## HfO$_{8}$Ti$_{2}$Zr (Pm, monoclinic)
PBE results
remark: doubtful: it includes the strain energy of another functional's geometry
formation energy referenced to the Pmc21 phases of ZrTiO$_{4}$ and HfTiO$_{4}$: -0.029 meV/atom